DFT results

r²SCAN+rVV10 predicts that HfSnPtSe₆ (R3, no. 146) has a harmonic average of the effective mass of holes over crystal directions of 0.554 m_0.
r²SCAN predicts that Hf₄C₃Sb (P6₃/mmc, no. 194) has a length of lattice vector a of 3.344 Å and a c-axis lattice parameter of 24.53 Å.
HSE gives a ZrGe₃(001) slab (Cmcm, no. 63) (t_film = 9.6 Å) an E_vac − EF of 4.33 eV.
GGA-PBEsol gives a CuSnSb(110) slab (F4̄3m, no. 216) (t_film = 4.6 Å) a calculated bandgap of 0.00 eV.